DFT results

compound	system	method	remark	result
Si(100)-(2×1), with one OH and one H on each dimer, and every OH on the same side of the row	Si atom (in Cl4Si2; bonded to Cl and Si, and to 2 O of the surface) of the adsorbed product of the step O-H* + O-Si(SiCl3)Cl2* → (O)2Si(SiCl3)Cl* + HCl (earlier: Si2Cl6 binds at O-H and loses Cl as HCl; SiCl3 = trichlorosilyl), coverage 0.85 per nm²	PBEsol ΔSCF on r2SCAN+rVV10 geometries	not checked against measurements; the surface is metastable, as it has a lower form; the product may have lower forms	Si 2p3/2 CLS vs. the Si site with 3 Cl and one Si as bonded neighbors in gas-phase Si2Cl6 -2.40 eV
pristine monoclinic HfO2(001)	Si atom (in Cl4Si2; bonded to 2 Cl and Si, and to O of the surface; one of 2 alike) of reacted Si2Cl6 (split into Cl4Si2 (on O) and 2 × Cl (on Hf)), coverage = 0.95/nm2	r2SCAN ΔSCF on r2SCAN+rVV10 geometries	not checked against measurements; the surface is metastable, as it has a lower form; other products may be lower	Si 2p3/2 CLS vs. the Si site with 3 Cl and one Si as bonded neighbors in gas-phase Si2Cl6 -2.06 eV; initial-state Si 2p3/2 CLS vs. Si with 3 Cl and one Si as nearest neighbors in Si2Cl6 vapor -1.22 eV; Si 2p3/2 final-state shift vs. Si with 3 Cl and one Si as nearest neighbors in Si2Cl6 vapor -0.84 eV
bare C54-phase TiSi2(001)	Si atom (bonded to 2 Cl, and to 2 Si and 2 Ti of the surface) of intact adsorbed SiCl2, coverage = 0.64/nm2	RPBE ΔSCF on r2SCAN+rVV10 geometries	not checked against measurements; the thin slab distorts; the surface is metastable, as it has a lower form; at best metastable, as a reacted form is lower	XPS chemical shift of Si 2p3/2 vs. Si bonded to 2 Cl in SiCl2(g) (adsorbate-free surface work function added) -4.95 eV
hydroxylated monoclinic ZrO2(-111) surface (4.5 bridging OH/nm²)	Si atom (bonded to O and 3 C) of intact adsorbed SiMe3(OEt), coverage = 0.75/nm2	PBEsol ΔSCF on r2SCAN+rVV10 geometries	not checked against measurements; a bond of the surface opens	core-level Si 2p3/2 binding-energy shift (relative to Si bonded to O and 3 C in gaseous SiMe3(OEt)) 0.14 eV
clean InP(110)	Si atom (in Cl3Si; bonded to 3 Cl, and to P of the surface) of reacted SiCl4 (split into Cl3Si (on P) and Cl (on In)), coverage = 0.68/nm2	r2SCAN ΔSCF on r2SCAN+rVV10 geometries	not checked against measurements; other products may be lower	Si 2p3/2 binding energy shift relative to Si bonded to 4 Cl in gas-phase SiCl4 -2.29 eV; Si 2p3/2 XPS shift due to initial-state effects, relative to Si with 4 bonded Cl neighbors in SiCl4 vapor -0.23 eV; final-state contribution to the Si 2p3/2 core-level shift relative to Si bonded to 4 Cl in gas-phase SiCl4 -2.06 eV
bare Cu(100) surface	Si atom (bonded to 4 H, and to 2 Cu of the surface) of intact adsorbed SiH4, coverage = 0.99/nm2	RPBE ΔSCF on r2SCAN+rVV10 geometries	not checked against measurements; at best metastable, as a reacted form is lower	XPS chemical shift of Si 2p3/2 vs. Si bonded to 4 H in SiH4(g) (adsorbate-free surface work function added) -2.59 eV
α-cristobalite SiO2(101) with 2.4 OSiMe3 and 2.4 OH per nm²	Si atom (in a molecule with no bond to the surface; bonded to H and 3 N) of intact adsorbed SiH(NMe2)3, coverage 0.61 per nm²	r2SCAN ΔSCF on r2SCAN+rVV10 geometries	not checked against measurements; one of several forms of this termination	Si 2p3/2 core-electron binding-energy shift relative to Si with H and 3 N neighbours in gas-phase SiH(NMe2)3 -0.31 eV; initial-state part of the Si 2p3/2 shift (relative to Si bonded to H and 3 N in gaseous SiH(NMe2)3) 0.43 eV; final-state (screening) part of the Si 2p3/2 shift (relative to Si bonded to H and 3 N in gaseous SiH(NMe2)3) -0.74 eV
β-Si3N4(10-10) (4.5 NH2/nm², 4.5 NH/nm²)	Si atom (bonded to 2 H and 2 Cl, and to 2 N of the surface) of intact adsorbed SiH2Cl2, coverage = 0.76/nm2	r2SCAN ΔSCF on r2SCAN+rVV10 geometries	not checked against measurements	Si 2p3/2 XPS chemical shift vs. Si bonded to 2 H and 2 Cl in SiH2Cl2 vapor -3.46 eV; initial-state contribution to the Si 2p3/2 core-level shift relative to Si bonded to 2 H and 2 Cl in gas-phase SiH2Cl2 -1.89 eV; final-state term of ΔEB(Si 2p3/2) relative to Si coordinated to 2 H and 2 Cl in gaseous SiH2Cl2 -1.57 eV